First-principles data

DD-RSH-CAM predicts that interstitial Au in 3R-MoS2 (R3m) has a closest gold–sulfur distance, charge state +1 of 2.18 Å and a closest gold–sulfur distance, charge state 0 of 2.46 Å.